Simulation summary

Q: What does r2SCAN molecular dynamics give for one impact of a neutral 25 eV Cl atom on pristine amorphous InGaZnO4 surface (incident along the normal, on a line that passes 0.86 Å from O 2.0 Å below the top and 1.02 Å from Zn 2.0 Å below the top, slab at 0 K) (remark: not checked against measurements; one trajectory, not a mean; a learned potential made the glass)?
A: The relaxed Cl depth below the highest host atom (negative above), for the Cl that stays is 0.8 Å, the N_broken, slab bonds still broken between remaining atoms after relaxing is 6 and the number of new bonds in the slab between the atoms that remain, after relaxing is 7.